Within rigid-ion Morse (force field), SnO2 [No. 61] (+1.5% isotropic strain within the (001) plane) is found to have an E(ε) − E(0) of 5.146 meV atom⁻¹ and an average in-plane normal stress (+ tensile, − compressive) of 4.815 GPa.

Ba4GeP [No. 123] (+5.4% [110]/[001] shear strain) was studied in MACE-MPA-0 (machine-learned potential), where its E(ε) − E(0) equals 2.106 meV atom⁻¹ and its shear stress τ equals 0.298 GPa.

Within PET-OMat-S (machine-learned potential), BaCaBeSb2 [No. 36] (+1.6% isotropic strain within the (100) plane) is found to have an E(ε) − E(0) of 2.960 meV atom⁻¹ and an average in-plane normal stress (+ tensile, − compressive) of 0.979 GPa.

AlN [No. 216] (+1.12% [110]/[001] shear strain) was studied in PBEsol, where its E(ε) − E(0) equals 0.737 meV atom⁻¹ and its shear stress τ equals 2.008 GPa.

beta-Ag2CdI4 [No. 121] (under biaxial strain of +2.4% in the (100) plane, other dimensions fixed) was studied in PET-OMat-S (machine-learned potential), where its E(ε) − E(0) equals 3.119 meV atom⁻¹ and its average in-plane normal stress (+ tensile, − compressive) equals 0.499 GPa.

Within r2SCAN, Ga3VO7 [No. 160] (-1% isotropic strain within the (11-20) plane) is found to have an E(ε) − E(0) of 1.743 meV atom⁻¹ and an average in-plane normal stress (+ tensile, − compressive) of -2.342 GPa.

fluorite-type SrCl2 (-2.4% isotropic strain within the (111) plane) was studied in PBEsol, where its E(ε) − E(0) equals 4.792 meV atom⁻¹ and its average in-plane normal stress (+ tensile, − compressive) equals -1.098 GPa.

Within MACE-MPA-0 (machine-learned potential), Pb2Sn2S3Se [No. 166] (-1.5% uniaxial strain parallel to [0001]) is found to have an E(ε) − E(0) of 0.644 meV atom⁻¹ and a longitudinal stress in uniaxial tension (+) or compression (−) of -0.501 GPa.

Within r2SCAN, YGaF6 [No. 225] (+1% isotropic strain within the (001) plane) is found to have an E(ε) − E(0) of 2.662 meV atom⁻¹ and an average in-plane normal stress (+ tensile, − compressive) of 2.490 GPa.

La3Bi6SbAs2 [No. 12] (under biaxial strain of +1% in the (010) plane, other dimensions fixed) was studied in PET-OMat-S (machine-learned potential) (remark: doubtful: it relaxed to a cell whose proportions differ from the given one's by over 8%), where its E(ε) − E(0) equals 2.394 meV atom⁻¹ and its average in-plane normal stress (+ tensile, − compressive) equals 1.237 GPa.

Within SevenNet-l3i5 (machine-learned potential), full-Heusler NbFe2Al (under biaxial strain of +2% in the (110) plane, other dimensions fixed) is found to have an E(ε) − E(0) of 16.47 meV atom⁻¹ and an average in-plane normal stress (+ tensile, − compressive) of 9.549 GPa.

B2NP [I-42d] (-2% uniaxial strain along [100]) was studied in PBEsol, where its E(ε) − E(0) equals 4.822 meV atom⁻¹ and its longitudinal stress in uniaxial tension (+) or compression (−) equals -8.858 GPa.

ordered Mg0.75Zn0.25O [No. 156] (+1.5% isotropic strain within the (0001) plane) was studied in r2SCAN, where its E(ε) − E(0) equals 3.870 meV atom⁻¹ and its average in-plane normal stress (+ tensile, − compressive) equals 3.635 GPa.

Within SevenNet-l3i5 (machine-learned potential), V4GaGe [No. 123] (-2% isotropic strain within the (001) plane) is found to have an E(ε) − E(0) of 8.372 meV atom⁻¹ and an average in-plane normal stress (+ tensile, − compressive) of -4.852 GPa.

Within r2SCAN, HfSnO4 [No. 15] (under biaxial strain of +1.5% in the (100) plane, other dimensions fixed) is found to have an E(ε) − E(0) of 7.500 meV atom⁻¹ and an average in-plane normal stress (+ tensile, − compressive) of 6.792 GPa.

GeSi7 [P3m1] (-0.5% biaxial strain in the (10-10) plane) was studied in Tersoff (force field), where its E(ε) − E(0) equals 0.606 meV atom⁻¹ and its average in-plane normal stress (+ tensile, − compressive) equals -0.959 GPa.